Relaxed structures from a DFT study of a Si vacancy near the interface of SiO2 on the polar faces of 4H-SiC (model 3)

They can include metastable forms and reference structures, such as a clean host or a free molecule. Learned potentials proposed many of the starting structures, and made any amorphous part.

A periodic cell (C182H16O124Si237, charge +1, net moment 1 μB), relaxed in HSE06:
559
Lattice="10.6704 11.089 0 -11.524 11.089 0 -0.2774 0.1456 26.3739" pbc="T T T"
C 4.111 4.482 0.631
C 3.272 7.47 0.604
C 3.687 15.579 0.607
C 2.838 18.57 0.594
C -0.97 3.004 0.744
C -5.596 9.642 0.688
C 5.502 9.631 0.7
C -3.496 11.872 0.683
C 7.599 11.868 0.688
C -6.502 12.607 0.724
C 4.595 12.607 0.712
C -4.402 14.843 0.704
C 6.707 14.847 0.681
C 0.032 0.046 0.762
C 1.954 2.174 0.771
C 1.153 5.213 0.767
C -1.802 5.959 0.804
C -4.789 6.704 0.764
C 6.302 6.695 0.792
C 0.33 8.165 0.803
C -2.59 8.97 0.824
C 8.505 8.97 0.827
C -8.695 10.403 0.844
C 2.405 10.405 0.843
C -0.398 11.138 0.763
C 1.52 13.267 0.763
C -1.405 14.096 0.754
C 0.717 16.301 0.762
C -2.239 17.045 0.813
C -0.104 19.249 0.809
Si 3.279 13.835 1.242
Si -2.252 4.235 1.329
Si 2.864 5.732 1.288
Si -6.093 7.933 1.299
Si 5.004 7.928 1.324
Si -6.919 10.875 1.291
Si 4.181 10.876 1.292
Si -1.761 12.348 1.292
Si 9.339 12.345 1.286
Si -4.793 13.106 1.324
Si 6.304 13.111 1.316
Si -7.814 13.832 1.262
Si -2.688 15.322 1.344
Si -5.688 16.057 1.33
Si 5.416 16.063 1.303
Si 2.431 16.822 1.268
Si 0.723 3.49 1.353
Si -0.107 6.449 1.38
Si -3.072 7.194 1.353
Si 2.026 8.65 1.381
Si -0.873 9.438 1.414
Si -3.927 10.174 1.369
Si 7.169 10.174 1.38
Si 0.289 14.582 1.359
Si -0.543 17.533 1.387
Si -3.504 18.285 1.364
Si 1.592 19.738 1.381
Si -1.303 20.527 1.418
Si -9.907 11.624 1.634
Si 1.192 11.626 1.632
C 0.747 3.491 3.244
C -2.245 4.228 3.223
C 2.89 5.723 3.203
C -3.084 7.204 3.236
C -6.095 7.929 3.197
C 5.005 7.927 3.223
C -3.937 10.15 3.246
C -6.937 10.875 3.208
C 4.162 10.879 3.207
C -1.807 12.359 3.223
C 9.299 12.359 3.209
C -4.803 13.095 3.219
C 6.294 13.105 3.205
C -7.799 13.841 3.194
C 3.285 13.844 3.171
C -2.685 15.313 3.244
C -5.669 16.052 3.225
C 5.426 16.06 3.195
C 2.448 16.81 3.182
C -3.514 18.298 3.248
C -0.097 6.452 3.263
C 2.038 8.658 3.27
C -0.924 9.417 3.291
C 7.161 10.156 3.251
C 0.304 14.583 3.253
C -0.538 17.534 3.272
C 1.603 19.743 3.267
C -1.353 20.508 3.294
C -9.915 11.624 3.423
C 1.179 11.625 3.422
Si 2.457 3.996 3.84
Si -3.526 5.463 3.837
Si -4.381 8.414 3.841
Si -5.231 11.369 3.841
Si 8.007 13.591 3.84
Si -6.082 14.329 3.843
Si 5.001 14.337 3.82
Si 2.02 15.083 3.835
Si 4.148 17.291 3.828
Si 0.306 1.787 3.912
Si -0.535 4.729 3.866
Si 4.59 6.2 3.864
Si 1.612 6.936 3.882
Si -1.373 7.686 3.881
Si 6.718 8.429 3.86
Si -7.364 9.151 3.856
Si 3.739 9.161 3.871
Si 0.765 9.877 3.949
Si -2.222 10.64 3.874
Si 8.874 10.648 3.879
Si 5.868 11.382 3.851
Si -8.186 12.126 3.891
Si 2.911 12.13 3.889
Si -0.123 12.875 3.915
Si -3.102 13.588 3.857
Si -0.981 15.814 3.89
Si -3.954 16.56 3.854
Si 1.174 18.021 3.875
Si -1.805 18.781 3.889
Si 0.334 20.966 3.949
C 2.47 3.994 5.741
C -3.524 5.463 5.733
C -4.382 8.403 5.733
C -7.367 9.15 5.749
C -5.232 11.347 5.747
C 5.868 11.381 5.744
C 8.006 13.596 5.738
C 5.004 14.338 5.72
C 2.015 15.081 5.739
C -3.947 16.572 5.744
C 4.15 17.29 5.725
C 0.32 1.785 5.79
C -0.522 4.733 5.759
C 4.613 6.191 5.775
C 1.623 6.941 5.775
C -1.376 7.685 5.772
C 6.72 8.431 5.75
C 3.74 9.165 5.764
C 0.759 9.892 5.822
C -2.235 10.636 5.765
C 8.866 10.647 5.77
C -8.194 12.125 5.775
C 2.894 12.128 5.775
C -0.119 12.871 5.792
C -3.115 13.589 5.79
C -6.063 14.323 5.777
C -0.994 15.816 5.798
C 1.171 18.027 5.766
C -1.807 18.786 5.776
C 0.332 20.985 5.821
Si -3.941 10.111 6.348
Si -4.814 13.049 6.349
Si 6.29 13.109 6.349
Si 5.433 16.062 6.345
Si 0.762 3.51 6.385
Si -2.233 4.236 6.355
Si 2.905 5.711 6.389
Si -0.087 6.457 6.39
Si -3.088 7.183 6.36
Si -6.09 7.914 6.361
Si 5.02 7.932 6.383
Si 2.044 8.663 6.415
Si -0.953 9.404 6.408
Si 7.153 10.153 6.374
Si -6.943 10.862 6.362
Si 4.168 10.89 6.385
Si -9.917 11.637 6.401
Si 1.177 11.636 6.403
Si -1.815 12.362 6.376
Si 9.284 12.373 6.385
Si -7.784 13.854 6.364
Si 3.301 13.858 6.369
Si 0.307 14.599 6.395
Si -2.715 15.338 6.417
Si -5.61 16.054 6.411
Si 2.45 16.799 6.374
Si -0.536 17.55 6.397
Si -3.516 18.302 6.373
Si 1.604 19.744 6.406
Si -1.384 20.506 6.415
C -2.218 4.246 8.236
C -3.079 7.19 8.243
C -6.093 7.912 8.247
C -3.954 10.103 8.23
C -6.935 10.856 8.238
C -1.85 12.383 8.242
C 6.286 13.112 8.231
C -7.744 13.859 8.236
C 3.282 13.863 8.249
C 5.431 16.067 8.23
C -1.378 1.287 8.258
C 0.784 3.514 8.273
C 2.941 5.708 8.274
C -0.069 6.47 8.278
C 5.019 7.939 8.265
C 2.041 8.672 8.301
C -0.955 9.417 8.297
C 7.156 10.155 8.26
C 4.155 10.896 8.265
C -9.909 11.647 8.293
C 1.159 11.647 8.295
C 0.274 14.61 8.279
C -2.84 15.369 8.325
C -5.481 16.017 8.326
C 2.442 16.805 8.263
C -0.526 17.57 8.281
C -3.502 18.328 8.251
C 1.606 19.757 8.293
C -1.374 20.522 8.303
Si -3.94 3.753 8.831
Si -3.509 11.793 8.822
Si -6.567 12.562 8.838
Si -0.105 0.068 8.93
Si -0.94 3.006 8.873
Si 1.215 5.237 8.914
Si -1.783 5.973 8.877
Si -4.787 6.699 8.859
Si 6.337 6.742 8.881
Si 3.323 7.44 8.927
Si 0.337 8.194 8.945
Si -2.645 8.893 8.913
Si 8.447 8.941 8.924
Si -5.66 9.621 8.868
Si 5.446 9.669 8.887
Si -8.653 10.391 8.91
Si 2.452 10.405 8.918
Si -0.548 11.144 8.929
Si 7.58 11.883 8.861
Si 4.565 12.631 8.87
Si -9.468 13.369 8.919
Si 1.582 13.38 8.919
Si -1.462 14.118 8.885
Si -7.285 15.566 8.904
Si 3.717 15.575 8.885
Si 0.736 16.331 8.913
Si -2.239 17.106 8.892
Si 2.872 18.515 8.917
Si -0.103 19.291 8.947
C -4.259 15.285 8.968
C -4.341 14.942 10.471
C -0.94 3.003 10.748
C -3.933 3.762 10.691
C -4.777 6.717 10.732
C 6.326 6.756 10.744
C -5.656 9.646 10.742
C -3.535 11.872 10.665
C 7.579 11.873 10.73
C -6.513 12.631 10.688
C -1.386 14.094 10.746
C -0.108 0.081 10.836
C 4.157 4.5 10.777
C 1.187 5.252 10.808
C -1.773 5.991 10.758
C 3.304 7.444 10.831
C -2.643 8.911 10.815
C 5.442 9.67 10.769
C -8.635 10.417 10.794
C 2.451 10.417 10.808
C -0.551 11.164 10.827
C 4.563 12.636 10.751
C -9.465 13.388 10.816
C 1.609 13.388 10.821
C 3.715 15.585 10.774
C 0.745 16.342 10.807
C -2.196 17.111 10.762
C 2.87 18.526 10.822
C -3.064 20.016 10.834
C 0.338 8.22 10.86
C -0.085 19.317 10.861
Si -4.787 13.176 11.148
Si -2.213 4.255 11.301
Si -5.224 4.99 11.294
Si 6.293 13.121 11.275
Si -2.64 15.375 11.267
Si -5.638 16.113 11.263
Si 0.746 3.528 11.404
Si -3.074 7.162 11.425
Si -6.074 7.916 11.374
Si 5.025 7.943 11.39
Si -3.95 10.142 11.351
Si 7.155 10.157 11.385
Si -6.915 10.894 11.358
Si 4.169 10.907 11.39
Si -9.912 11.66 11.43
Si 1.174 11.66 11.431
Si -1.862 12.399 11.398
Si 9.242 12.396 11.424
Si -7.753 13.884 11.446
Si 0.306 14.618 11.401
Si -3.494 18.275 11.44
Si 2.879 5.715 11.472
Si -0.081 6.487 11.459
Si -9.043 8.708 11.482
Si 2.051 8.708 11.491
Si -0.95 9.446 11.506
Si 3.329 13.878 11.464
Si 2.443 16.798 11.471
Si -0.507 17.59 11.462
Si -1.37 20.545 11.514
C -4.795 13.146 12.965
C -2.186 4.272 13.12
C -5.241 5.003 13.106
C 6.288 13.102 13.082
C -2.62 15.372 13.085
C -5.654 16.1 13.073
C -6.066 7.899 13.24
C -3.955 10.138 13.216
C -6.893 10.913 13.232
C 0.717 3.536 13.278
C -3.069 7.124 13.345
C 5.032 7.901 13.259
C 7.143 10.129 13.255
C 4.19 10.901 13.272
C -9.909 11.699 13.306
C 1.173 11.697 13.309
C -1.924 12.41 13.313
C 9.187 12.41 13.346
C 0.275 14.628 13.276
C 2.874 5.692 13.425
C -0.057 6.504 13.375
C -9.007 8.747 13.409
C 2.083 8.741 13.421
C -7.713 13.885 13.415
C 3.365 13.888 13.441
C 2.439 16.783 13.427
C -0.483 17.601 13.376
C -3.491 18.217 13.359
C -0.945 9.478 13.459
C -1.363 20.572 13.47
Si -5.183 11.476 13.69
Si 0.244 1.815 13.829
Si -2.815 2.674 13.846
Si -6.461 6.157 13.849
Si 4.645 6.154 13.842
Si -4.355 8.375 13.813
Si 6.744 8.373 13.835
Si 5.899 11.441 13.769
Si -0.196 12.906 13.817
Si -3.244 13.771 13.793
Si -5.864 14.414 13.824
Si -3.984 16.374 13.848
Si -0.58 4.777 13.88
Si -3.561 5.28 13.863
Si -7.232 9.188 13.929
Si -8.153 12.131 13.894
Si 2.929 12.13 13.911
Si 5.221 14.408 13.874
Si -1.017 15.874 13.868
Si 2.399 3.93 14.02
Si 1.656 7.015 14.031
Si -1.382 7.7 13.999
Si 3.859 9.179 13.96
Si -2.322 10.684 13.966
Si 8.781 10.681 13.991
Si 1.956 15.019 14.028
Si 1.23 18.111 14.026
Si -1.803 18.796 14.01
Si -10.282 10.016 14.055
Si 0.804 10.012 14.056
C -4.363 14.818 15.043
C -3.935 3.75 15.085
O -5.037 11.745 15.296
O 0.104 1.885 15.439
O 4.886 5.926 15.446
O -4.385 8.293 15.436
O 6.034 11.664 15.382
O -0.362 12.977 15.425
O -0.884 4.843 15.508
O -6.227 5.966 15.457
H -1.404 7.674 15.48
O 6.715 8.267 15.456
O -8.082 11.938 15.512
O 2.982 11.946 15.532
O -1.347 15.941 15.494
H -1.818 18.768 15.491
O 2.07 3.644 15.646
O -6.865 9.177 15.553
O 4.237 9.154 15.586
O -2.648 10.712 15.594
O 8.463 10.689 15.622
O 1.781 7.221 15.664
O -10.07 10.269 15.695
O 1.001 10.263 15.697
O 1.604 14.735 15.653
O 1.354 18.326 15.657
H -4.365 14.792 16.127
H -3.93 3.746 16.169
Si 7.118 11.11 16.447
Si -3.997 11.164 16.393
Si 1.032 2.665 16.5
Si -5.547 8.782 16.451
Si 5.559 8.75 16.48
Si 0.562 13.753 16.495
Si -9.106 11.274 16.575
Si 1.953 11.275 16.584
Si 4.728 6.04 17.044
Si -0.572 4.898 17.093
Si -6.377 6.081 17.053
Si -1.021 15.998 17.08
Si 1.877 6.772 17.218
O -4.827 10.021 17.203
Si 1.439 17.871 17.209
O 6.304 9.956 17.264
O -9.793 12.558 17.31
O 1.248 12.553 17.311
O -3.634 12.334 17.423
O 0.027 3.448 17.492
O 0.6 5.89 17.477
O 3.19 5.882 17.45
O 5.227 7.526 17.477
O -5.877 7.574 17.468
O 7.503 12.283 17.465
O -0.445 14.54 17.482
O 0.169 16.975 17.452
O 2.759 16.997 17.46
O -8.364 10.549 17.797
O 2.696 10.552 17.806
O -6.006 15.941 17.777
O 5.086 15.986 17.787
O -1.756 5.5 18.022
O -2.188 16.609 18.025
O 1.844 7.848 18.423
O 1.399 18.95 18.408
Si -3.916 12.757 18.936
Si 7.183 12.764 18.952
O -4.466 14.273 19.015
O 6.602 14.268 18.963
Si -5.78 15.198 19.194
Si 5.301 15.199 19.181
Si -1.463 6.275 19.445
O -0.571 7.645 19.427
Si -8.497 10.543 19.412
Si 2.574 10.547 19.421
Si -1.898 17.387 19.447
O -1.001 18.753 19.423
O -7.038 14.276 19.626
O 4.041 14.274 19.601
Si 0.925 8.217 19.721
O -4.993 11.775 19.656
O 6.115 11.78 19.68
O -2.516 12.64 19.741
Si 0.496 19.324 19.713
O -9.921 9.844 19.823
O 1.162 9.828 19.836
O 8.569 12.721 19.787
O -7.25 9.62 19.902
O 3.83 9.639 19.912
O -2.914 6.691 20
O -8.437 12.038 20.048
O 2.628 12.045 20.048
O -3.348 17.817 19.987
O -5.095 5.21 20.327
O -5.522 16.329 20.313
O -0.684 5.177 20.36
O -1.133 16.3 20.385
O -5.217 7.857 20.519
O 5.872 7.89 20.499
Si 3.417 13.288 20.738
Si -4.313 6.545 20.784
Si -7.66 13.278 20.752
Si -4.747 17.67 20.768
Si -6.31 8.939 21.028
Si 4.774 8.954 21.031
O 1.375 7.623 21.172
O 0.947 18.732 21.163
Si -5.231 11.694 21.269
Si 5.851 11.706 21.288
Si -2.442 12.724 21.347
Si 8.621 12.795 21.394
O 4.595 12.648 21.647
O -5.495 10.165 21.723
O 5.58 10.178 21.741
O -6.478 12.636 21.655
O 2.501 14.166 21.729
O -1.676 3.198 21.84
Si -0.732 4.501 21.823
O -8.581 14.143 21.752
O -2.025 14.206 21.766
Si -1.166 15.559 21.818
O -3.903 12.323 21.945
O 3.817 8.145 22.042
O -7.28 8.159 22.047
O -1.406 11.671 21.987
O 9.683 11.759 22.02
O 7.168 12.347 21.978
O 2.812 5.7 22.099
O 2.383 16.813 22.095
Si 2.485 7.276 22.299
O -4.408 17.496 22.344
Si 2.052 18.387 22.295
O 0.709 4.143 22.425
O -3.972 6.354 22.359
O 0.283 15.266 22.436
Si 2.307 4.254 22.62
Si 1.883 15.364 22.612
O -1.43 5.573 22.79
O -1.939 16.527 22.83
O -2.302 9.572 23.282
O 8.741 9.655 23.288
Si -2.838 5.963 23.43
Si -1.591 11.018 23.445
Si -3.299 17.086 23.433
Si 9.492 11.079 23.464
O 2.044 7.578 23.867
O 1.598 18.703 23.857
O -0.127 11.044 24.127
O -11.231 11.051 24.131
O 2.693 4.183 24.21
O 2.296 15.282 24.193
O -2.489 7.231 24.347
O -2.814 18.371 24.266
Si -3.033 8.718 24.443
Si -3.442 19.82 24.438
O -3.296 4.838 24.468
O -4.641 8.669 24.527
O -2.519 11.856 24.456
O 8.592 11.936 24.488
O -3.879 16.093 24.54
O 6.479 8.586 24.569
O 4.863 15.254 24.617
O -7.138 9.12 24.705
O 3.984 9.072 24.708
O -5.178 11.15 24.701
O 5.973 11.061 24.69
O 6.645 13.481 24.69
O -4.291 13.556 24.683
O -6.286 15.12 24.658
O 4.091 6.366 24.788
O 3.644 17.502 24.773
Si 3.901 4.786 25.129
Si -7.932 7.74 25.054
Si 3.186 7.698 25.063
Si 3.489 15.918 25.108
Si 5.401 9.639 25.221
Si -5.72 9.699 25.203
Si -3.932 12.087 25.198
Si 7.153 12.064 25.21
Si -4.786 14.966 25.224
Si 6.331 14.951 25.198
Si -10.705 11.483 25.582
Si 0.388 11.488 25.579
O 1.373 1.959 25.745
O 0.923 13.059 25.739
O -2.539 9.394 25.817
O 8.562 9.401 25.82
O -9.363 10.542 25.812
O 1.736 10.558 25.812
H -1.21 3.174 26.021
H 0.83 5.353 26.043
H -5.047 6.853 26.044
H -6.775 12.742 26
H 4.326 12.734 25.988
H -1.649 14.267 26.03
H 0.377 16.436 26.038
H -2.046 6.122 26.089
H 6.043 6.834 26.071
H 0.052 8.321 26.081
H -2.488 17.204 26.097
H -0.386 19.399 26.087
